DFT results

Al$_2$InN$_3$ (P$\bar{3}$m1, No. 164), (0001) plane strained biaxially by -2% | PBE | V/N: 9.6 Å³/atom